Calculated properties

HISS predicts that Cl_O in a-Ga2O3 (O site, first coordination shell in the undefected structure: 3 Ga at 1.81, 1.89, 1.90 Å) (remark: a learned potential made the glass; not checked against measurements; one site in one model; the ion has left its site, so it's more like an interstitial near a neutral vacancy) has a transition level (+1/−1) below E_c of 0.60 eV. PBEsol on r2SCAN geometries predicts that Ti_Al at the (112) APB in NiAl in Pm-3m, No. 221 (fault vector 1/2[11-1]) (remark: not checked against measurements) has a ΔE_seg (site adjacent to the fault plane, nearest position, negative = segregation favored) of -0.202 eV. optB88-vdW//rev-vdW-DF2 predicts that the dissociation step *CHOH → *CH + *OH on the (111) facet of Ir (remark: not checked against measurements) has a reaction energy with each species adsorbed separately of -0.25 eV. LAK predicts that Sc2Pt in Pnma, No. 62 (r²SCAN geometry, b < a < c setting) has a ballistic conductance per unit area across the (001) plane of 0.374 ×10¹⁵ S/m², a ballistic conductance per unit area across the (100) plane of 0.237 ×10¹⁵ S/m², a ballistic conductance per unit area across the (010) plane of 0.386 ×10¹⁵ S/m², a ballistic conductance per unit area across the (110) plane of 0.348 ×10¹⁵ S/m², a ballistic conductance per unit area across the (101) plane of 0.306 ×10¹⁵ S/m² and a ballistic conductance per unit area across the (011) plane of 0.376 ×10¹⁵ S/m². HSE06 on r2SCAN geometries predicts that an O atom (bonded to 2 In and 1 Ga; 1.57 Å from the defect) at interstitial H (charge -1; as a hydroxyl; nearest metals Ga at 2.3 Å, In at 2.4 Å, Ga at 2.4 Å, Ga at 2.6 Å and In at 3.0 Å) in amorphous InGaZnO4 (remark: such values missed their lab check; a learned potential made the glass; metals trap two of the electrons, and in HSE06 such forms are almost never as stable as charge +1; includes a lasting rearrangement of the glass) has a ¹⁷O NMR quadrupolar coupling parameter C_Q of 4.77 MHz. HSE06 ΔSCF on r2SCAN geometries gives Mg on Zr's site in monoclinic ZrO2 in P21/c (charge 0, atom: Zr with 6 O at 2.06 to 2.23 Å, 3.7 Å from the defect) (remark: such values missed their lab check, which had only other elements) a Zr 3d binding energy shift with respect to the pristine bulk of 0.05 eV. r²SCAN predicts that an O atom (bonded to 1 Ga and 2 Zn; to 1 In, 1 Ga and 2 Zn without the defect; 2.70 Å from the defect) at an O vacancy holding two H (charge 0; as two H on metals; the missing O was bonded to 3 In and 1 Zn; nearest metals In at 2.1 Å, Zn at 2.3 Å, In at 2.5 Å, In at 2.6 Å and Zn at 3.4 Å) in amorphous In-Ga-Zn-O (In:Ga:Zn = 1:1:2) (remark: not checked against measurements; a learned potential made the glass; includes a lasting rearrangement of the glass; with the core hole its sign may differ) has an initial-state chemical shift of the O 1s binding energy from its mean in the defect-free film of 0.38 eV and an initial-state O 1s core-level shift (CLS) from the same atom's binding energy in the pristine structure of 0.12 eV. optB88-vdW//PBE0-D3(BJ) predicts that the gas-phase reaction Al(N(CH3)2)2(iPr-amd) → Al(CH3CH(CH2)NC(CH3)NCH(CH3)CH3)(N(CH3)2) + HN(CH3)2 (iPr-amd: N,N'-diisopropylacetamidinate) (remark: the same calculation in ωB97M-V missed its lab check on main-group barriers; the saddle lies below the separated products) has a ΔH‡_298 (single step) of 202.8 kJ mol⁻¹. PBEsol predicts that SrTiO3 (perovskite, 8 f.u. cell, 4 Ca in place of Sr) (one quasi-random cell, (001) film at -3% biaxial strain, space group P42mc, pseudocubic axes a ≤ b, single domain at 0 K and fixed strain) (remark: the same calculation in r2SCAN+rVV10 missed its lab check; the perovskite cell's tilts and polarity may come from its cation order; for one orientation of the dopants; the cell is polar, so this may be a frozen ferroelectric's response; r2SCAN+rVV10 missed a lab check of how strain shifts anatase's soft mode; omits the quantum motion that keeps real SrTiO3 non-polar) has an out-of-plane ΔP at 1 MV/cm (softer polarity) of 2.36 μC/cm2 and an energy-storage density W at 1 MV/cm normal to the film in the softer sense of 1.20 J/cm³. r2SCAN + Kubo-Greenwood on PBEsol geometries predicts that randomly placed Zr vacancies in ZrSi in Cmcm (6.2 per 100 lattice sites, or 12% of the Zr sites, atoms at rest, averaged over directions) (remark: not checked against measurements) has a residual resistivity ρ_0 of 189 μΩ·cm and a ρ_res/c (c = defect concentration) of 30 μΩ cm per % of sites. PBE0-D3(BJ) gives the gas-phase reaction Se(OEt)2 → Se(OEt) + OEt (remark: not checked against measurements) a BDE_298 of 224.8 kJ mol⁻¹ and an entropy of reaction, ΔS_rxn (T = 298 K, P = 1 bar) of 195 J/(mol K). RPBE ΔSCF on r2SCAN+rVV10 geometries gives an In atom (bonded to 3 C, and to 2 Si of the surface) of intact adsorbed InMe3 on bare C54-TiSi2(001) (coverage 0.64 per nm²) (remark: its lab check passed, but had no case like this; the thin slab distorts; the surface is metastable, as it has a lower form; its calibration, in a metal, may not carry over; at best metastable, as a reacted form is lower) an In 3d5/2 binding energy (referenced to the Fermi level, calibrated to one measured line) of 443.82 eV. HSE06 gives lead incorporated on the tin sublattice (Pb_{Sn}) in inverse spinel Zn2SnO4 in P4122, No. 91 (remark: this charge state isn't settled) a shortest Pb–O bond length, q = 0 of 2.10 angstrom and an off-center displacement of Pb (charge state 0) of 0.04 angstrom. PBE0-D3(BJ)/SMD//B3LYP-D4 gives the aqueous cleavage of the In-O bond of In(OH)2(H2O)-OSn(OH)3 (a cluster model of an oxide of In, Ga, Zn or Sn, such as IGZO or ITO) by HF2⁻ (3 additional explicit water molecules, 1 M etchant, pathway in which the metal first binds the incoming group) (remark: this method missed its lab check; rough, as its top isn't a saddle; the metal has fewer neighbors than in many solids, so may react far more easily than its film; the metal may hold too few waters; ωB97M-V's barriers on metals are below measured ones; forms with a further bridge, which can be much lower, were left out) a Gibbs energy of activation at 25 °C taken as the largest increase from the reactants or any preceding minimum of 28.5 kJ mol⁻¹ and a log10 of the reaction rate per bond in 1/s from the Eyring equation at 25 °C with 1 M etchant of 7.8. LAK + defect scattering theory gives a vacancy on the aluminum sublattice (V_{Al}) in Cu3Al in Pmmn, No. 59 (in the setting with a < b) (remark: not checked against measurements) a direction-averaged residual resistivity per atomic percent in the dilute limit of 7.42 μΩ cm per at.%. harmonic transition-state theory on RPBE//rev-vdW-DF2 predicts that cleavage of RhCl(PF3)* into RhCl* and PF3* on MnP-type RhSi(011) terminated by Si (axis convention b < a < c) (remark: a much lower path may exist) has a base-10 logarithm of the forward reaction rate constant in s⁻¹ at 200 °C of -2.5, a base-10 logarithm of the forward reaction rate constant in s⁻¹ at 300 °C of 0.1, a base-10 logarithm of the forward reaction rate constant in s⁻¹ at 400 °C of 1.9 and a log10 of the reverse rate coefficient in s⁻¹ per surface site at 300 °C, for unit coverages of the reacting species of 4.2. LAK on r2SCAN geometries predicts that an O atom (bonded to 3 In and 1 Ga at 1.85 to 2.32 Å) in amorphous In-Ga oxide (In:Ga = 3:1) (defect-free, quenched sample 4) (remark: such values missed their lab check; a learned potential made the glass) has a ¹⁷O NMR quadrupolar coupling parameter C_Q of -2.42 MHz. r2SCAN+rVV10 gives wurtzite-type AlN with magnesium substituted on 25% and tantalum on 12.5% of the cation sites ((0001) layer biaxially strained by -1%, one Al30Mg12Ta6N48 quasirandom cell, no configurational averaging) a volume per cation of 22.39 Å^3, a c/a lattice parameter ratio of 1.600, an average internal structural parameter u of 0.3825 and a σ_∥ (mean in-plane stress, tensile positive) of -3.5 GPa. r²SCAN gives an O atom (bonded to 1 Ga and 2 Zn; 3.99 Å from the defect) at an O vacancy (charge 0; the missing O was bonded to 1 In and 3 Zn; nearest metals Zn at 1.5 Å, Zn at 1.7 Å, In at 1.9 Å, Zn at 2.5 Å and Zn at 3.6 Å) in amorphous In-Ga-Zn oxide (In:Ga:Zn = 1:1:4) (remark: not checked against measurements; a learned potential made the glass; with the core hole its sign may differ) an initial-state chemical shift of the O 1s binding energy from its mean in the defect-free film of -0.50 eV and an initial-state O 1s core-level shift (CLS) from the same atom's binding energy in the pristine structure of -0.02 eV. TASK on r2SCAN geometries gives a 3C-SiC crystal (F-43m) with 1.8×10²¹ arsenic atoms per cubic centimeter incorporated on 3.7% of its carbon sites (non-SOC calculation, ordered array of neutral impurities, host at its undoped r2SCAN lattice constants) (remark: the same calculation in HSE06 missed its lab check) a calculated bandgap shift upon doping, measured between the host-like band edges of -0.313 eV. RPBE//rev-vdW-DF2 gives the reaction PtO* → Pt* + O* on Pt(111) (remark: the barrier may be far too high, as the path may not begin at the reactant's lowest pose) an activation barrier relative to the adsorbed reactant of 1.22 eV. r2SCAN+rVV10 gives wurtzite-type AlN with magnesium substituted on 8.33% and silicon on 8.33% of the cation sites ((0001) layer biaxially strained by 0%, one Al40Mg4Si4N48 quasirandom cell, no configurational averaging) (remark: not checked against measurements) a longitudinal sound velocity v_33^D of 10.94 km/s. HSE06 ΔSCF on r2SCAN+rVV10 geometries gives an F atom (in F3Ge; bonded to Ge; one of 3 alike) of reacted GeF4 (split into F3GeHO (with OH from the slab, with no bond to the surface) and F (on Si)) on α-cristobalite SiO2(101) with 4.9 single silanols per nm² (coverage 0.61 per nm²) (remark: its lab check passed, but had no case like this; other products may be lower) a BE(F 1s) relative to E_vac of the surface prior to adsorption (single-line experimental calibration) of 692.24 eV. r2SCAN on r2SCAN+rVV10 geometries predicts that a C atom (in C4H10NSi; bonded to 3 H and C) of reacted SiH3(NEt2) (split into C4H10NSi (on Ru) and 3 × H (on Ru)) on clean Ru(0001) (adsorption density 0.99 nm⁻²) (remark: other products may be lower) has a ground-state QTAIM charge of C of 0.06 e. HSE06 predicts that NbNiAs in Pnma, No. 62 (r²SCAN geometry, b < a < c setting) has an average Fermi velocity of 5.57 ×10⁵ m/s. B3LYP-D4/C-PCM with no outer waters predicts that [Ga(H2PO4)(OH)(H2O)4]⁺ in aqueous solution (octahedral, singlet, ligand bound by 1 phosphoryl O, protonated at phosphoryl O ×2; ligand, in any protonation state: phosphate) has an O–H bond length of the H with the most positive partial charge of 0.972 angstrom, a zero-point energy of 399.4 kJ mol⁻¹ and a gallium coordination number (CN) of 6. HSE06 predicts that cadmium incorporated on the aluminum sublattice (Cd_{Al}) in wurtzite AlN (total magnetization (μB): 1 for q = 0, 0 for q = -1) (remark: such energies were too low in their lab check) has an E_em^vert (e⁻ capture, initial q = 0) of 3.99 eV, a vertical photoionization energy for electron emission from charge state -1 of 5.14 eV, a vertical PL energy, valence band hole captured by the defect at q = -1 of 0.46 eV and a vertical valence-band-to-defect transition energy, initial charge 0 of 1.60 eV. rev-vdW-DF2 gives an adlayer of tmeda on Co(0001) (1.33 nm² cell, tmeda: tetramethylethylenediamine) a work function Φ at 0.8 nm⁻² of 3.76 eV, a mean atoms-in-molecules (Bader) net charge per adsorbate at 0.8 per square nanometre of 0.06 e, a work function Φ at 1.5 nm⁻² of 3.29 eV, a mean atoms-in-molecules (Bader) net charge per adsorbate at 1.5 per square nanometre of 0.01 e, a work function Φ at 2.3 nm⁻² of 3.23 eV and a mean atoms-in-molecules (Bader) net charge per adsorbate at 2.3 per square nanometre of -0.02 e. detailed balance with unit sticking on RPBE//rev-vdW-DF2 gives NO on a NiSi(010) surface terminated by both Ni and Si atoms (indexed with b < a < c) (remark: the same calculation in rev-vdW-DF2 missed its lab check on binding energies) a log10 k_des (s⁻¹) at 200 °C of -1.7, a log10 k_des (s⁻¹) at 300 °C of 1.6 and a log10 k_des (s⁻¹) at 400 °C of 3.9. r2SCAN + spin-orbit coupling + Boltzmann transport with a constant mean free path gives ScAuAl in P-62c, No. 190 (r2SCAN-relaxed structure) (remark: not checked against measurements) a transverse orbital magnetoresistance ratio averaged over three axes for field times mean free path of 100 T nm of 2.1 %, a transverse orbital magnetoresistance ratio averaged over three axes for field times mean free path of 1000 T nm of 38 %, a longitudinal orbital magnetoresistance Δρ/ρ at Bℓ = 100 T nm, averaged over three axes of 0.61 % and a longitudinal orbital magnetoresistance Δρ/ρ at Bℓ = 1000 T nm, averaged over three axes of 8.6 %. rev-vdW-DF2//r2SCAN+rVV10 gives the etch step (*Si)2(*SiI)SiI + I2(g) → (*Si)2SiI2 + *SiI2 (I2 breaking the Si-Si dimer bond) on Si(100)-(2×1), with one I on each dimer atom (1.18 nm² cell) (remark: not checked against measurements; includes the strain of a crowded layer) an initial-state adsorption energy E_ads (negative values indicate binding) of -0.36 eV. r2SCAN+rVV10 predicts that the reaction [C6H6N]* + Mo(MeCp)(CO)2(NO) → [C6H6N]Mo(MeCp)(CO)(NO)* + CO (Mo(MeCp)(CO)2(NO) = dicarbonyl(methylcyclopentadienyl)(nitrosyl)molybdenum) at a full inhibitor layer of aniline (bound by aniline + OH* → C6H6N* + H2O; 4.5 per nm²), less one molecule per cell, on a-Al2O3 (7.2 OH/nm²) (1.11 nm² supercell) (remark: an unconfirmed saddle; one patch of a glass that a learned potential made; the slab has a lower form) has a Bader partial charge on the reacting N atom in the transition-state structure of -1.46 e, a Bader partial charge on the reacting Mo atom in the transition-state structure of 1.61 e and a Bader partial charge on the reacting C atom in the transition-state structure of 1.01 e.